Q: What does BEEF-vdW give for neutral C(Ni) in orthorhombic NiCN2 [Cmcm, #63] (32-atom cell)?
A: The M_tot per cell is 0.001 μ_B and the largest atomic spin magnetic moment is 1.284 μ_B.

Q: What does r²SCAN+rVV10 give for Mo(Si) in thortveitite-type Y2Si2O7 (1 in 6)?
A: The M_tot per cell is 2 μ_B and the largest atomic spin magnetic moment is 1.069 μ_B.

Q: What does PBEsol+D3(BJ) give for neutral V(F) (site 1 of 3) in monoclinic MgB2F8 [C2/m, #12] (33-atom cell)?
A: The M_tot per cell is 1 μ_B and the largest atomic spin magnetic moment is 0.271 μ_B.

Task: estimate the GGA-PBEsol result for Au(In) in CuAu-type CuInS2 (1 in 8) (remark: doubtful).
Answer: M_tot per cell 0.135 μ_B and largest atomic spin magnetic moment 0.015 μ_B

Task: estimate the EV93 result for a neutral In vacancy (site 7 of 7) in In7GaSe8 [P3m1] (48-atom cell) (remark: doubtful).
Answer: M_tot per cell 0.336 μ_B and largest atomic spin magnetic moment 0.020 μ_B

Q: What does PBEsol+SOC give for Y(Mg) in ilmenite-type MgSiO3 (1 in 8)?
A: The M_tot per cell is 0.925 μ_B, the largest atomic spin magnetic moment is 0.499 μ_B and the largest single-atom μ_orb (magnitude) is 0.073 μ_B.

Q: What does GGA-PBEsol give for In(Cd) (next to 1 S and 3 Se) in rhombohedral MgCd5S2Se4 [R3, #146] (1 in 10) (remark: doubtful: the moment doesn't fit the electron count, so bands are partly filled on this k-mesh)?
A: The M_tot per cell is 0.629 μ_B and the largest atomic spin magnetic moment is 0.112 μ_B.

Task: estimate the r2SCAN meta-GGA result for neutral B(P) (site 4 of 4) in trigonal B3P2Sb [P3m1, #156] (48-atom cell) (remark: doubtful: the moment doesn't fit the electron count, so bands are partly filled on this k-mesh).
Answer: M_tot per cell 0.673 μ_B and largest atomic spin magnetic moment 0.102 μ_B

Q: What does optPBE-vdW give for P(O) (2-fold site) in orthorhombic CuSiO3 [Pmma, #51] (1 in 18) (remark: not the ground state; doubtful: the moment doesn't fit the electron count, so bands are partly filled on this k-mesh)?
A: The M_tot per cell is 1.503 μ_B and the largest atomic spin magnetic moment is 0.398 μ_B.

Task: estimate the GGA-PBEsol result for Na substituting for Si in stishovite (SiO2) [P42/mnm] (25% Na).
Answer: M_tot per cell 3 μ_B and largest atomic spin magnetic moment 0.571 μ_B

Task: estimate the r²SCAN+D3(BJ) result for neutral Se(Mo) (next to 6 S) in trigonal Mo3SnS5Se3 [P3m1, #156] (36-atom cell) (remark: doubtful).
Answer: M_tot per cell 0.184 μ_B and largest atomic spin magnetic moment 0.078 μ_B

Task: estimate the MS1 result for Sb(Cd) (site 2 of 2) in tetragonal ordered Mg0.375Cd0.375Zn0.25Se [P-4, #81] (1 in 6) (remark: doubtful).
Answer: M_tot per cell 0.185 μ_B and largest atomic spin magnetic moment 0.046 μ_B

Task: estimate the rMGGAC result for Pb(Al) (site 2 of 3) in rhombohedral GaAl5P6 [R3, #146] (1 in 20).
Answer: M_tot per cell 0.998 μ_B and largest atomic spin magnetic moment 0.136 μ_B

Task: estimate the GGA-PBEsol result for neutral V(Zn) (site 4 of 4) in monoclinic ordered Mg0.125Zn0.875O [C2, #5] (32-atom cell) (remark: doubtful: the moment doesn't fit the electron count, so bands are partly filled on this k-mesh).
Answer: M_tot per cell 1.804 μ_B and largest atomic spin magnetic moment 0.237 μ_B

Task: estimate the MS1 result for neutral V(Y) (site 1 of 2) in trigonal Y2H2ClI3 [P3m1, #156] (32-atom cell) (remark: doubtful).
Answer: M_tot per cell 2.906 μ_B

Task: estimate the r2SCAN meta-GGA result for N substituting for S (next to 2 Ag and 2 Ga) in AgGa2S3I [Cm] (1 in 15).
Answer: M_tot per cell 1 μ_B and largest atomic spin magnetic moment 0.354 μ_B

Q: What does DFT-LDA give for a neutral O vacancy (site 1 of 4) in VP2O7 [P1] (40-atom cell)?
A: The M_tot per cell is 6 μ_B and the largest atomic spin magnetic moment is 2.074 μ_B.

Task: estimate the GGA-PBEsol result for Cr(Ta) in β-TaNO [P2_1/c, #14] (1 in 8).
Answer: M_tot per cell 1 μ_B and largest atomic spin magnetic moment 1.037 μ_B

Task: estimate the r2SCAN meta-GGA result for H(O) (site 1 of 2) in orthorhombic perovskite ScAlO3 (1 in 24).
Answer: M_tot per cell 1 μ_B and largest atomic spin magnetic moment 0.372 μ_B

Q: What does rev-vdW-DF2+U give for La(V) in scheelite-type YVO4 [I4_1/a, #88] (1 in 4)?
A: The M_tot per cell is 1.997 μ_B and the largest atomic spin magnetic moment is 0.433 μ_B.

Task: estimate the rev-vdW-DF2+U result for Mo(Ge) in tetragonal GeO2 (1 in 16).
Answer: M_tot per cell 2 μ_B

Q: What does r2SCAN meta-GGA give for Ni(Cu) in trigonal YScCu2O4 [P-3m1, #164] (1 in 8)?
A: The M_tot per cell is 0.998 μ_B and the largest atomic spin magnetic moment is 0.930 μ_B.

Q: What does TM give for Mn substituting for Ti in geikielite (MgTiO3) [R-3] (1 in 14)?
A: The M_tot per cell is 3.003 μ_B and the largest atomic spin magnetic moment is 2.685 μ_B.

Q: What does TASK give for neutral H(i) in rhombohedral YTl2GaI6 [R3, #146] (30-atom cell)?
A: The M_tot per cell is 1 μ_B and the largest atomic spin magnetic moment is 0.386 μ_B.